{"formula": "Co₂Ag₃Cu₂", "sg": "Cm, no. 8", "xc": "PBEsol", "density of states within about 0.4 eV of the Fermi energy [states/eV per atom]": 1.008, "degree of spin polarisation around EF [%]": -69.05, "largest on-site spin moment [μ_B]": 1.664}
{"formula": "La4RhPtTe2", "sg": "P2/m", "case": "neutral La vacancy (next to 2 Pt, 1 Rh and 3 Te), 32-atom cell", "xc": "HISS", "density of states within about 0.4 eV of the Fermi energy [states/eV per atom]": 0.502}
{"formula": "Sn2Te3", "sg": "R-3m", "case": "Br substituting for Te (3-fold site), 1 in 21", "xc": "r2SCAN", "density of states within about 0.4 eV of the Fermi energy [states/eV per atom]": 0.453}
{"formula": "CaLaPdCu", "sg": "F4̄3m, no. 216", "case": "neutral vacant Ca site (Va_Ca), periodic cell with 32 atoms", "xc": "HSE12s", "density of states within about 0.4 eV of the Fermi energy [states/eV per atom]": 0.580}
{"formula": "Cu₅SnAs", "sg": "P4/mmm, no. 123", "xc": "TM", "density of states within about 0.4 eV of the Fermi energy [states/eV per atom]": 0.276}
{"formula": "ZrNiGe", "sg": "P4/nmm, no. 129", "case": "Bi atom occupying a Ge lattice site (Bi_Ge), 1 of 8 replaced", "xc": "HSE06", "density of states within about 0.4 eV of the Fermi energy [states/eV per atom]": 0.329}
{"formula": "TiZrNiSi3", "sg": "Pm", "xc": "HSE06", "density of states within about 0.4 eV of the Fermi energy [states/eV per atom]": 0.400}
{"formula": "Sc₃RuAg₂", "sg": "P4/mmm, no. 123", "xc": "HSE06", "density of states within about 0.4 eV of the Fermi energy [states/eV per atom]": 0.491}
{"formula": "NbFeP", "sg": "Pnma", "xc": "PBEsol", "density of states within about 0.4 eV of the Fermi energy [states/eV per atom]": 0.504}
{"formula": "TaMoCo₃Al₇", "sg": "P1, no. 1", "case": "Si atom occupying an Al lattice site (Si_Al) (next to 10 Al, 1 Mo and 1 Ta), 1 of 21 replaced", "xc": "optB88-vdW", "density of states within about 0.4 eV of the Fermi energy [states/eV per atom]": 0.707}
{"formula": "Ba₄Ga₂O", "sg": "P2₁/m, no. 11", "case": "neutral vacant Ga site (Va_Ga) (7-fold site), periodic cell with 28 atoms", "xc": "r2SCAN", "density of states within about 0.4 eV of the Fermi energy [states/eV per atom]": 0.742}
{"formula": "Y₄SiSeS₂", "sg": "P2/m, no. 10", "xc": "PBEsol", "density of states within about 0.4 eV of the Fermi energy [states/eV per atom]": 0.325}
{"formula": "Y₈FeSb₃Se₄", "sg": "R3̄m, no. 166", "xc": "SG4", "density of states within about 0.4 eV of the Fermi energy [states/eV per atom]": 0.536}
{"formula": "FeNi₆Ge", "sg": "P4/mmm, no. 123", "case": "neutral vacant Ge site (Va_Ge), periodic cell with 32 atoms", "xc": "BEEF-vdW", "density of states within about 0.4 eV of the Fermi energy [states/eV per atom]": 0.851, "degree of spin polarisation around EF [%]": -42.59, "net μ_spin per cell [μ_B]": 22.71, "largest on-site spin moment [μ_B]": 2.903}
{"formula": "Mo₄NiCuAl₁₀", "sg": "Pmmm, no. 47", "case": "neutral vacant Al site (Va_Al) (next to 8 Al and 4 Mo), periodic cell with 32 atoms", "xc": "HISS", "density of states within about 0.4 eV of the Fermi energy [states/eV per atom]": 0.342, "degree of spin polarisation around EF [%]": -33.06, "net μ_spin per cell [μ_B]": 3.456, "largest on-site spin moment [μ_B]": 1.030}
{"formula": "Cu3SbSe4", "sg": "I-42m", "xc": "HSEsol", "remark": "doubtful: the average over energy may be far from the value at the Fermi level itself, and can even change the other way", "density of states within about 0.4 eV of the Fermi energy [states/eV per atom]": 0.124}
{"formula": "Sc3Cu2Ga9", "sg": "Immm", "xc": "r2SCAN", "density of states within about 0.4 eV of the Fermi energy [states/eV per atom]": 0.324}
{"formula": "Ag₉In₂Ga", "sg": "P4/mmm, no. 123", "xc": "PBEsol", "density of states within about 0.4 eV of the Fermi energy [states/eV per atom]": 0.317}
{"formula": "Y6AuAg5", "sg": "P2/m", "case": "Zn substituting for Au, 1 in 4", "xc": "r2SCAN", "density of states within about 0.4 eV of the Fermi energy [states/eV per atom]": 0.653}
{"formula": "Ca₃N", "sg": "P6₃/mcm, no. 193", "case": "O atom occupying a N lattice site (O_N), 1 of 6 replaced", "xc": "r2SCAN", "density of states within about 0.4 eV of the Fermi energy [states/eV per atom]": 0.517}
{"formula": "ScAl₂", "sg": "Cmmm, no. 65", "case": "neutral interstitial H atom (Hᵢ), periodic cell with 72 atoms", "xc": "HSE12s", "density of states within about 0.4 eV of the Fermi energy [states/eV per atom]": 0.318}
{"formula": "Hf₃Zr₇Ga₃Sb₃", "sg": "P6̄2m, no. 189", "case": "neutral Zr-on-Hf antisite defect (Zr_Hf), periodic cell with 32 atoms", "xc": "HSE06", "density of states within about 0.4 eV of the Fermi energy [states/eV per atom]": 0.431}
{"formula": "Pd₃CuGa₂", "sg": "P4/mmm, no. 123", "case": "Pt atom occupying a Cu lattice site (Pt_Cu), 1 of 4 replaced", "xc": "HISS", "density of states within about 0.4 eV of the Fermi energy [states/eV per atom]": 0.248}
{"formula": "Ag5In4", "sg": "P-1", "case": "neutral Ag-on-In antisite (next to 9 Ag and 3 In), 36-atom cell", "xc": "r2SCAN", "density of states within about 0.4 eV of the Fermi energy [states/eV per atom]": 0.316}
{"formula": "Sc5TiAs6", "sg": "C2/m", "case": "neutral As interstitial, 36-atom cell", "xc": "HSE03", "density of states within about 0.4 eV of the Fermi energy [states/eV per atom]": 0.287}
{"formula": "Zr₃PtCu₂Al₃", "sg": "P31m, no. 157", "case": "neutral vacant Zr site (Va_Zr), periodic cell with 27 atoms", "xc": "rev-vdW-DF2", "density of states within about 0.4 eV of the Fermi energy [states/eV per atom]": 0.654}
{"formula": "HgAuCu₄Sb₂S₈", "sg": "Amm2, no. 38", "xc": "HSE06", "density of states within about 0.4 eV of the Fermi energy [states/eV per atom]": 0.238}
{"formula": "InSb₃SeTe₅", "sg": "R3m, no. 160", "case": "neutral Se-on-Te antisite defect (Se_Te) (site 4 of 5), periodic cell with 40 atoms", "xc": "PBEsol+D3(BJ)", "density of states within about 0.4 eV of the Fermi energy [states/eV per atom]": 0.176}
{"formula": "Rh₃Cu₄", "sg": "I4/mmm, no. 139", "case": "Ag atom occupying a Rh lattice site (Ag_Rh) (next to 8 Cu and 4 Rh), with 16.7% silver", "xc": "HSE06", "density of states within about 0.4 eV of the Fermi energy [states/eV per atom]": 0.440}
{"formula": "ordered La₄Ge₂.₅Sn₀.₅", "sg": "I4̄, no. 82", "xc": "PBEsol", "density of states within about 0.4 eV of the Fermi energy [states/eV per atom]": 0.621}
{"formula": "InNiSb", "sg": "F-43m", "case": "neutral Sb vacancy, 24-atom cell", "xc": "PBEsol", "density of states within about 0.4 eV of the Fermi energy [states/eV per atom]": 0.414}
{"formula": "MAX-phase V₂GaC", "case": "Ir atom occupying a Ga lattice site (Ir_Ga), with 12.5% iridium", "xc": "MS-B86bl", "remark": "doubtful: the cell isn't fully relaxed", "density of states within about 0.4 eV of the Fermi energy [states/eV per atom]": 0.561}